HfMoTi2S8 (P3m1); r2SCAN+rVV10; softest optical mode frequency at q = 0 (negative if unstable): 22.88 1/cm
Co2AlSi2 (P-3m1); r2SCAN meta-GGA; softest optical mode frequency at q = 0 (negative if unstable): 221.7 1/cm